With rev-vdW-DF2, we obtain for CHCHCHCHCC adsorbed on Rh(100) (remark: this method missed its lab check) a formation energy (against CH4(g) and H2(g)) of 5.17 eV.